According to PBEsol, Ca<sub>5</sub>Ge<sub>3</sub> (I4/mcm) has a K<sub>0</sub> of 41 GPa.

At the r²SCAN level, Ga<sub>4</sub>ZnON<sub>4</sub> (Cmc2<sub>1</sub>) shows a formation enthalpy of -0.83 eV/atom.

At the r2SCAN+rVV10 level, RhGaSe<sub>3</sub> (R3m) shows a V/N of 21.8 Å^3/atom.

At the r2SCAN+rVV10 level, Sn<sub>2</sub>GaMoNb<sub>4</sub> (I4/mcm) shows a magnetization M of 0.00 μB per atom.

At the the Bethe-Salpeter equation (on r2SCAN's bands) level, BF<sub>13</sub>SOC<sub>2</sub> (P1) (gap: G0W0) shows a BSE binding energy of the lowest singlet exciton of 5.122 eV, an energy of the first bright exciton relative to the lowest singlet exciton of 0.000 meV, an E(first non-dark singlet) − E(S<sub>1</sub>) of 0.000 meV, a total oscillator strength of the lowest bright exciton of 0.12 per nm³, a polarization-maximized oscillator strength of the lowest bright excitonic transition of 0.4 per nm³ and a singlet–triplet energy gap ΔE<sub>ST</sub> of 1346.0 meV.

According to r²SCAN, Pt<sub>2</sub>MgBaO<sub>6</sub> (P-31m) has a K<sub>0</sub> of 98 GPa.

According to r²SCAN, MgSi5C5 (P3m1) has a V/N of 10.8 Å^3/atom.

At the r²SCAN level, the (010) surface of W<sub>4</sub>Ta<sub>5</sub>B<sub>2</sub> (Cmmm) shows a surface energy γ of 3.46 J/m^2.

At the r²SCAN level, the (211) surface of Sn<sub>2</sub>Rb<sub>2</sub>Te<sub>3</sub> (I2<sub>1</sub>3) (remark: perhaps lowered by a distortion) shows a surface energy γ of 0.19 J/m^2.

According to r²SCAN, CuAl2S4 (Fd-3m) (remark: the magnetic order is undecided) has a magnetization M of 0.00 μB per atom.

At the AMSET without the carriers' screening of phonons (r2SCAN's bands fitted to HSE06's, with spin-orbit coupling) level, Bi<sub>2</sub>Ga<sub>2</sub>NaKSb<sub>6</sub> (Pmn2<sub>1</sub>) (temperature: 600, bands: hse06, carriers: electrons, doping: 19) shows a ratio of POP to total scattering rate for electrons in the pristine crystal at T = 600 K of 83 %, a polar optical phonon scattering rate of electrons in the pure crystal at 600 K of 51.4 per ps, an electron conductivity σ<sub>n</sub> at 600 K (10¹⁹ electrons/cm³, AMSET) of 90 S/cm and a thermoelectric power from AMSET for 10¹⁹ electrons/cm³ at 600 K of -369 uV/K.

At the r²SCAN level, Bi<sub>8</sub>Sn<sub>2</sub>CuIr<sub>4</sub>Co<sub>5</sub>Zr<sub>10</sub> (P-4) shows a modulus of elasticity in shear of 65 GPa and a modulus of elasticity of 168 GPa.

According to r²SCAN, the (20-21) surface of delta-AuSn (P63/mmc) has a surface energy γ of 0.66 J/m^2.

At the strained cells' stresses (r2SCAN+D4) level, CdSb2Br2 (R-3m) (temperature: 900, bands: hse06, carriers: electrons, doping: 19) shows a longitudinal modulus M passed to AMSET of 32 GPa.

According to r²SCAN, Nb<sub>9</sub>O<sub>8</sub>N (P4/mmm) has a formation enthalpy of -2.10 eV/atom.

At the PBEsol level, Mo<sub>2</sub>Nb<sub>2</sub>C<sub>3</sub> (C2/m) shows a magnetization M of 0.00 μB per atom.